DFT results

HSEsol+SOC gives Ag1 Cu1 O2 in Pmna, orthorhombic (remark: doubtful: it includes the strain energy of another functional's geometry) an energy per atom referenced to the Pmmm structure of 36.86 meV per atom.